Calculated properties

| formula | symmetry | functional | spin polarization at the Fermi level [%] |
|---|---|---|---|
| TlCrIrO6 | P312 | r²SCAN | 100 |